Calculations on TlGe3SbTe5 in R3m with GLLB-SC yield an electronic band gap (DFT, GLLB-SC) of 0.71 eV.